DFT results

According to r²SCAN, Ca2MnIr2 [Immm] has an orbital-resolved DOS at E$_{F}$ for Ca 3d (eV⁻¹ per Ca atom) of 0.20, an orbital-resolved DOS at E$_{F}$ for Mn 3d (eV⁻¹ per Mn atom) of 0.25 and an orbital-resolved DOS at E$_{F}$ for Ir 5d (eV⁻¹ per Ir atom) of 0.51.
According to r²SCAN+rVV10, C₆H₅AgN₂S [P2₁2₁2₁] has a NN C–H separation of 1.08 Å, a NN C–N separation of 1.17 Å, a NN C–S separation of 1.65 Å and a NN Ag–N separation of 2.20 Å.
Experiment gives Tl2CdGeSe4 (I-42m) a band gap of 1.71 eV (tetragonal). According to r²SCAN with spin–orbit coupling, Tl$_{2}$CdGeSe$_{4}$ [I-42m] has an E$_{g}$ (r2SCAN+SOC) of 0.72 eV.
At the r²SCAN level, Mg$_{14}$ZnSb [Amm2] shows an average Bader volume per Mg atom of 15.3 Å³, an average Bader volume per Zn atom of 44.8 Å³ and an average Bader volume per Sb atom of 47.5 Å³.
According to r²SCAN, RhPt$_{4}$Zn$_{5}$ [P4/mmm] has an average Bader volume per Rh atom of 16.2 Å³, an average Bader volume per Pt atom of 18.3 Å³ and an average Bader volume per Zn atom of 10.0 Å³.
At the HSE level, TlSrSCl [R3m] shows a calculated direct band gap of 3.54 eV, a calculated E$_{gap}$ with SO coupling of 3.41 eV and a calculated SOC-corrected minimum direct gap of 3.41 eV.
According to r²SCAN, CaLa$_{2}$Cu$_{6}$ [P6/mmm] has a stiffness matrix element C$_{11}$ of 105 GPa, a stiffness matrix element C$_{12}$ of 75.7 GPa, a stiffness matrix element C$_{13}$ of 48.4 GPa, a stiffness matrix element C$_{33}$ of 73.5 GPa and a stiffness matrix element C$_{44}$ of 16.2 GPa.
At the r²SCAN level, Ca2Ru3O8 [C2/m] shows a calcium electric field gradient (V$_{zz}$) of -2.39 ×10²¹ V/m², a calcium electric field gradient (EFG) asymmetry parameter of 0.32, a Ca quadrupolar coupling magnitude of 2.36 MHz and a highest ν$_{NQR}$(Ca) of 0.501 MHz.
According to r²SCAN+rVV10, BaMgBiF [P4/nmm] has a band-gap shift per unit pressure of 1.3 meV/GPa, a calculated V(dE_g/dV) of -0.05 eV, a calculated logarithmic volume derivative of the minimum direct bandgap of -0.05 eV and a B of 40.7 GPa.
At the r²SCAN+rVV10 level, SrPu2Se4 [Cmcm] shows an avg. Bader charge (Sr) of 1.53 e, an avg. Bader charge (Pu) of 1.73 e and an avg. Bader charge (Se) of -1.25 e.
According to r²SCAN+U shifted to the HSE06 gap, Ca2FeAlO5 [Ima2] has a photon energy at which the direct absorption coefficient reaches 1 μm⁻¹ of 3.58 eV, a calculated energy difference ΔE (absorption onset minus band gap) of 0.30 eV, a photon energy at which the direct absorption coefficient reaches 10 μm⁻¹ of 4.76 eV, a coefficient of direct absorption for 589 nm light of 0.00 per μm and a limiting efficiency of a 0.5-micrometre-thick solar cell based on the direct absorption spectrum of 1.1 %.
According to r²SCAN, Ir$_{2}$TiSi [Cmcm] has a stiffness matrix element C$_{11}$ of 333 GPa, a stiffness matrix element C$_{12}$ of 163 GPa, a stiffness matrix element C$_{13}$ of 180 GPa, a stiffness matrix element C$_{22}$ of 353 GPa, a stiffness matrix element C$_{23}$ of 215 GPa and a stiffness matrix element C$_{33}$ of 485 GPa.
At the r²SCAN level, Y$_{4}$RhIn [F-43m] shows a plasma frequency of 1.13 eV, a √⟨v_F²⟩ of 1.69 ×10⁵ m/s and a product of resistivity and mean free path of 71.1 ×10⁻¹⁶ Ω m².
At the r²SCAN level, Pd$_{3}$B [Pnma] shows a Fermi-level density of states of 0.36 per eV per atom.
At the r²SCAN+U level, CaInMo2O8 [I-4] shows an in-plane (ab) hole effective mass of 2.9 m_0.
At the r²SCAN level, FeCoAl$_{2}$ [I4/mmm] shows an orbital-resolved DOS at E$_{F}$ for Fe 3d (eV⁻¹ per Fe atom) of 0.33, an orbital-resolved DOS at E$_{F}$ for Co 3d (eV⁻¹ per Co atom) of 0.28 and an orbital-resolved DOS at E$_{F}$ for Al 3p (eV⁻¹ per Al atom) of 0.085.